Compound & Space group & Method & Result \\
\hline
KEu2Cl6 & P-31m & r²SCAN+rVV10 & free-carrier plasma frequency 0.23 eV; Fermi-surface rms average of v$_{F}$ 0.23 ×10⁵ m/s; interconnect figure of merit ρλ 217 ×10⁻¹⁶ Ω m²; smallest intraband plasma frequency 0.09 eV; largest principal plasma frequency 0.28 eV; ρ × λ (best axis) 154 ×10⁻¹⁶ Ω m² \\
monoclinic Ca1 Cd4 Mg1 & C2/m, No. 12 & r2SCAN & width of the hyperbolic region 0.00 eV; average interband ε₂ between 800 and 2500 nm 33 \\
trigonal Ba3 La2 Mo1 O9 & P$\bar{3}$m1, No. 164 & r2SCAN & m*$_{DOS}$ (electrons) 5.0 m₀; effective density of states in the conduction band at 300 K 2.8e+20 cm⁻³; energy difference between the first and second conduction bands 0.04 eV; effective mass of holes 1.8 m₀; effective hole mass for density of states calculations 7.9 m₀; effective DOS N$_{v}$ (T = 300 K) 5.6e+20 cm⁻³ \\
K2AgAsBr6 & R-3 & r2SCAN & band gap E$_{g}$ neglecting spin-orbit coupling (r2SCAN) 1.40 eV \\
orthorhombic La2 N5 Pu1 Ta1 & Cmc2$_{1}$, No. 36 & r2SCAN & average volume per atom 15.4 Å³ per atom \\
Y2Al & I4/mmm & r2SCAN & small-sphere absorption in water over the 400–700 nm range 20 μm²/μm³; small-sphere absorption in water over the 700–1350 nm range 6.7 μm²/μm³ \\
tetragonal Ir6 Ta1 Zr1 & P4/mmm, No. 123 & r2SCAN & wavelength of the reflectance dip 700 nm; reflectance at the dip minimum 48 % \\
SrAl2Si2 & Pnma & r2SCAN & R(450 nm) 57 %; R(550 nm) 52 %; R(633 nm) 51 %; R(650 nm) 51 % \\
tetragonal Mg3 Pt12 Sc1 & P4/mmm, No. 123 & r2SCAN & colour parameter L* 83; a* -7; b* coordinate in CIELAB colour space -4; C* 8 \\
rhombohedral Ag2 Au4 Ca1 Sn1 & R$\bar{3}$m, No. 166 & r2SCAN & formation energy per atom -0.27 eV atom⁻¹ \\
monoclinic Bi1 Ga1 O6 Sr2 & P2$_{1}$/c, No. 14 & r2SCAN & band gap E$_{g}$ neglecting spin-orbit coupling (r2SCAN) 1.22 eV \\
orthorhombic KGdF$_{4}$ & - & r2SCAN & Bader partial charge averaged over K sites 0.89 e; Bader partial charge averaged over Gd sites 2.35 e; Bader partial charge averaged over F sites -0.81 e \\
monoclinic Ac1 K2 Np1 S4 & P2/m, No. 10 & r²SCAN+rVV10 & VB1–VB2 splitting in the spin channel of the VBM 0.24 eV \\
monoclinic C$_{6}$H$_{10}$CdCl$_{4}$N$_{2}$ & P2$_{1}$/c, No. 14 & r²SCAN+rVV10 & 2p orbital population per N atom (occupied states) 3.9; nitrogen 2p band centre (filled states only, valence band top at zero) -7.65 eV; 1s orbital population per H atom (occupied states) 0.5; hydrogen 1s band centre (filled states only, valence band top at zero) -6.49 eV; 4d orbital population per Cd atom (occupied states) 10; cadmium 4d band centre (filled states only, valence band top at zero) -6.54 eV \\
monoclinic B1 Ba1 Ca1 F1 O3 & Cm, No. 8 & r²SCAN shifted to the HSE06 gap & refractive index at 589 nm at 13° to the c axis 1.66; index of refraction at 12° to the a-axis for a wavelength of 589 nm 1.68; RI at 589 nm (along b) 1.68 \\
orthorhombic I1 La1 O9 V2 & Pbcm, No. 57 & r2SCAN & energy spacing of the two uppermost valence bands 0.00 eV \\